Simulation summary

formula & case & method & remark & a_iso(¹¹⁹Sn) [MHz] & ¹¹⁹Sn dipolar hyperfine coupling T (A∥ = a_iso + 2T) [MHz] \\
\hline
cassiterite (tin dioxide) & Pt incorporated on the Sn sublattice, charge +1, spin 1/2, about D2h symmetry, nucleus: Sn with 6 O at 2.06 to 2.07 Å, 4.77 Å from the atom with the most spin, mean of 4 alike & DD-PBE0 on HSE06 geometries & the isotropic part lacks core polarization & 2.26 & -0.31 \\